| formula | space group | system | method | remark | result |
|---|---|---|---|---|---|
| wurtzite aluminum arsenide | #186 | under uniaxial strain of +1.5% in the [1-100] direction, other dimensions fixed | LDA | - | E$_{strain}$ 1.967 meV atom⁻¹; uniaxial stress σ (positive in tension) 1.954 GPa |
| tetragonal Y$_5$Mn$_4$Rh$_{11}$B$_4$ | #123 | - | GGA-PBE | - | unit-cell parameter a 4.163 Å; c lattice constant 20.83 Å |
| mercuric bromide | - | freestanding sheet | GLLB-SC | doubtful | orientationally averaged effective hole mass (harmonic average) 1.193 mₑ |
| trigonal VWN$_2$ | #164 | - | SCAN | - | theoretical energy band gap 0.0 eV |